α-cristobalite SiO2(101) with single silanols (one OH per surface Si) at 4.9 per nm², reaction O-HfCl3* + OH → O-HfCl2(OH)* + Cl (ligand's substitution by a radical; following O-H* + HfCl4 → O-HfCl3* + HCl; the grafted Hf is bonded to one O and one OH of the surface), lateral cell area of 1.63 nm² by r2SCAN+rVV10 (remark: not checked against measurements; a lower path may exist; the saddle may be that of another motion) => E_TS − E(separated reactants) -0.80 eV, reverse barrier height with respect to the products in their adsorbed state 0.02 eV